DFT results

CH3C(C)C adsorbed on Ru(10-15) | optB88-vdW//rev-vdW-DF2 (remark: the same calculation in rev-vdW-DF2 missed its lab check) | formation energy (against CH4(g) and H2(g)): 3.48 eV
methanol molecule adsorbed on the clean (100) surface of TiN, molecularly adsorbed at 0.86 per nm² | r²SCAN+rVV10 (remark: the program warned about an electronic state) | shortest bond from adsorbate O to surface Ti: 2.25 Å | largest change in C-O bond length on adsorption: 0.012 Å | largest change in O-H bond length on adsorption: 0.008 Å | largest change in C-H bond length on adsorption: -0.004 Å
InGaZnO4 (amorphous, quench rate = 270 K/ps), In atom (bonded to 6 O at 2.07 to 2.31 Å), defect-free quenched configuration #5 | r²SCAN with semicore states (remark: such values missed their lab check, which had only other elements; a learned potential made the glass; the sign means little, as η is near 1) | quadrupole coupling C_Q of ¹¹⁵In: -176 MHz
amorphous In-Ga-Zn-O (In:Ga:Zn = 4:1:1), Ga atom (bonded to 5 O at 1.85 to 2.13 Å), defect-free quenched configuration #4 | HSE06 on r²SCAN geometries (remark: such values missed their lab check; a learned potential made the glass; the sign means little, as η is near 1) | quadrupole coupling C_Q of ⁷¹Ga: 14.0 MHz
amorphous In-Ga-Zn-O (In:Ga:Zn = 10:1:1), O atom (bonded to 4 In; 3.90 Å from the defect) at interstitial H (charge +1; as a hydroxyl; nearest metals In at 2.6 Å, In at 2.6 Å, In at 3.0 Å, In at 3.1 Å and In at 3.2 Å) | LAK on r²SCAN geometries (remark: such values missed their lab check; a learned potential made the glass; includes a lasting rearrangement of the glass) | quadrupole coupling C_Q of ¹⁷O: -3.64 MHz
amorphous In-Ga-Zn oxide (In:Ga:Zn = 1:3:6), O atom (neighbours Ga at 1.86 Å (which has 4 O), Ga at 1.98 Å (4 O), Zn at 2.06 Å (4 O), Zn at 2.08 Å (4 O); 3.01 Å from the defect) at an O vacancy (charge 0; the missing O was bonded to 2 Ga and 1 Zn; nearest metals Ga at 1.3 Å, Ga at 1.7 Å, Zn at 2.3 Å, Ga at 3.1 Å and Zn at 3.1 Å), 1 eV broadening, energy scale calibrated to ZnO's measured peak | LAK with a full core hole on r²SCAN geometries (remark: such values missed their lab check; a learned potential made the glass) | onset of the O K-edge absorption (where the cross-section reaches 0.25 Mb): 532.95 eV | centroid of the O K-edge absorption (over 528 to 548 eV): 538.52 eV | peak energy of the O K-edge absorption (1st of 2 peaks): 534.5 eV | peak energy of the O K-edge absorption (2nd of 2 peaks): 538.3 eV
gas-phase dissociation InMe2(OSiH3)⁻ → InMe2 + SiH3O⁻ | ωB97M-V//ωB97X-D3(BJ) (remark: not checked against measurements) | dissociation energy at 0 K: 1.88 eV
otherwise H-covered Si(001)-2×1, reaction SiHCl3(g) → SiHCl2* + Cl* (dissociative adsorption; SiHCl2 goes to the C atom and Cl to the Si atom) at the two atoms of one dimer (bare Si and bare C), 2.36 nm² cell | HSE06-D3(BJ)//r²SCAN+rVV10 (remark: not checked against measurements) | adsorption energy before reaction (negative if bound): -0.56 eV | reaction energy (from the separated reactants to the product): -2.84 eV
amorphous In-Ga-Zn oxide (In:Ga:Zn = 2:1:2), O atom (neighbours Zn at 1.91 Å (which has 4 O), In at 2.14 Å (5 O), In at 2.21 Å (6 O), Zn at 2.24 Å (5 O)), defect-free, quenched sample 2, 1 eV broadening, energy scale calibrated to ZnO's measured peak | r²SCAN with a full core hole (remark: not checked against measurements; a learned potential made the glass) | peak cross-section of the O K-edge absorption (1st of 3 peaks): 1.07 Mb | peak cross-section of the O K-edge absorption (2nd of 3 peaks): 0.75 Mb | peak cross-section of the O K-edge absorption (3rd of 3 peaks): 0.65 Mb
cubic Ta (#229), vacancy-mediated aluminum diffusion on the tantalum sublattice, path: the lowest for long-range travel | PBEsol (remark: a rival form or path lies close; this method missed its lab check) | lowest principal value of the saddle's elastic dipole less the ground state's orientation average (positive if it expands the crystal): -3.4 eV | middle principal value of the saddle's elastic dipole less the ground state's orientation average (positive if it expands the crystal): 2.4 eV | highest principal value of the saddle's elastic dipole less the ground state's orientation average (positive if it expands the crystal): 2.6 eV
an isolated pair of neutral Rb and Pt atoms, lowest electronic state found | scalar-relativistic r²SCAN | energy of the next electron configuration found above the lowest (0.35 Å apart): 0.47 eV | energy of the next electron configuration found above the lowest (0.4 Å apart): 0.48 eV | energy of the next electron configuration found above the lowest (0.45 Å apart): 0.94 eV | energy of the next electron configuration found above the lowest (0.5 Å apart): 0.31 eV | energy of the next electron configuration found above the lowest (0.6 Å apart): 0.71 eV | energy of the next electron configuration found above the lowest (0.7 Å apart): 0.95 eV
gaseous Si(NMe2)3(NEtMe), name: tris(dimethylamino)(ethylmethylamino)silane | PBE0-D3(BJ)//ωB97X-D3(BJ) (remark: not checked against measurements) | vertical ionization energy: 7.21 eV | adiabatic ionization energy: 7.04 eV
α-cristobalite SiO2(101) surface with 4.9 single silanol groups per nm², surface O atom (bonded to Si, and to Ti of the adsorbate; 0.1 Å below the adsorbate-free surface's top heavy atom) beside reacted Ti(NEtMe)4 (turned into C12H33N4Ti (with H from the slab, on O)), coverage 0.61 × 10¹⁴ cm⁻² | PBEsol ΔSCF on r²SCAN+rVV10 geometries (remark: its lab check passed, but had no case like this; other products may be lower) | core-level O 1s binding energy (from the vacuum level of the adsorbate-free surface, calibrated to one measured line): 535.71 eV | core-level O 1s binding-energy shift (relative to the substrate's own line): -2.24 eV
diamond cubic Si (Fd-3m), Pd on Si's site, net spin 0 μB at charge 0 and 1 μB at charge -1 | r2SCAN (remark: the spin is unsure; this method missed its lab check) | transition level above valence band (0/-1): 0.69 eV | transition level below conduction band (0/-1): 0.09 eV; vs experiment: Si (Fd-3m): defect level above the valence band 0.34 eV (for Pd, acceptor), defect level below the conduction band 0.22 eV (single crystal, for Pd, acceptor, substitutional)
CH3C(CH2)(CH3)NH2(a) → CH3C(CH)(CH3)NH2(a) + H(a) on the Ir(111) facet | harmonic transition-state theory on RPBE//rev-vdW-DF2 | log10 of the forward rate constant in s⁻¹ (200 °C): 8.9 | log10 of the forward rate constant in s⁻¹ (300 °C): 9.7 | log10 of the forward rate constant in s⁻¹ (400 °C): 10.2 | log10 of the backward rate constant in s⁻¹ (300 °C, per site at unit coverages): 7.2
amorphous In-Ga oxide (In:Ga = 1:1), O atom (bonded to 2 In and 1 Ga; 2.99 Å from the defect) at an O vacancy holding two H (charge +2; as one H on metal and a hydroxyl; the missing O was bonded to 1 In and 2 Ga; nearest metals Ga at 1.8 Å, Ga at 1.9 Å, In at 2.4 Å, Ga at 3.4 Å and In at 3.8 Å) | r2SCAN (remark: not checked against measurements; a learned potential made the glass; without the cell's charged background, about 0.2 eV higher per unit of positive charge; with the core hole its sign may differ) | initial-state O 1s binding-energy shift (relative to its element's mean in the defect-free film): 0.48 eV | initial-state O 1s binding-energy shift (relative to the same atom without the defect): 0.63 eV
substitutional defect P_Se in an unsupported 1T-HfSe2 sheet one monolayer thick | dielectric-dependent range-separated hybrid r²SCAN (remark: depends on the cell's size; one charge is never the lowest in HSE06 (negative U); such values missed their lab check) | transition level above valence band (+1/0): 0.42 eV | transition level below conduction band (+1/0): 1.63 eV | transition level relative to the vacuum level (+1/0): -6.07 eV
dissociation of SiH2(CO) into SiH(CO) and H in the gas phase | r²SCAN-D4//ωB97X-D3(BJ) (remark: not checked against measurements) | bond dissociation energy at 0 K: 2.84 eV
w-CoO(0001) with a bridging OH density of 5.7 × 10¹⁴ cm⁻² (Co native oxide model), reaction C6H6N* + H* → aniline at a full inhibitor layer of aniline (bound by aniline + OH* → C6H6N* + H2O; 3.6 per nm²), A = 1.40 nm² per cell | r²SCAN+rVV10 (remark: this method missed its lab check on layers' densities and losses) | reaction energy (to the adsorbed products): 0.59 eV
zinc-blende AlAs (#216), iodine dopant on an arsenic site (I_As), using elemental reference phases for the atomic chemical potentials | HSE06 (remark: not checked against measurements) | formation energy with Fermi level in mid gap: 1.88 eV | most stable charge with Fermi level in mid gap: 2 e | formation energy with Fermi level at valence band top (charge +2): -0.21 eV | formation energy with Fermi level at valence band top (charge +1): 1.49 eV | formation energy with Fermi level at valence band top (charge 0): 3.28 eV
bare W(110), MoOF4 adsorbed, 1.13 nm² cell, gas at 10 Pa | transition-state theory on rev-vdW-DF2//r²SCAN+rVV10 (remark: this method missed its lab check on desorption; the adsorbed molecule has a nearly broken bond) | log10 of the equilibrium fractional coverage by the intact molecule, ignoring reactions (250 °C): 0.0
Ni3Si (Pm-3m), off-center O on Ni's site | r2SCAN (remark: not checked against measurements) | formation energy relative to that of O's most stable site (extreme Ni-rich limit, where a native defect costs no energy): 0.33 eV | formation energy relative to that of O's most stable site (extreme Si-rich limit, where a native defect costs no energy): 0.00 eV | formation energy relative to that of O's most stable site (chemical potentials midway between their two extremes): 0.07 eV
the aqueous oxidation of the Si-Ge bond of SiH(SiH3)2-GeH3 (a cluster model of SiGe) by H2O2, 3 further explicit waters, etchant at 1 mol/L, multistep oxidation | ωB97M-V/SMD//B3LYP-D4 (remark: this method missed its lab check; ωB97M-V's barriers for Ge and SiGe are far above those from measured etch rates) | gas-phase electronic part of the Gibbs energy barrier at 25 °C: 76.3 kJ/mol | continuum solvation part of the Gibbs energy barrier at 25 °C: 8.7 kJ/mol | zero-point part of the Gibbs energy barrier at 25 °C: -3.4 kJ/mol | thermal enthalpy part of the Gibbs energy barrier at 25 °C: -2.2 kJ/mol | entropic (-TΔS) part of the Gibbs energy barrier at 25 °C: 58.2 kJ/mol
hexagonal TaB2 (#191), cobalt dopant on a boron site (Co_B) | optB86b-vdW on r²SCAN geometries (remark: not checked against measurements) | solution energy (against bulk Co and bulk B): -0.56 eV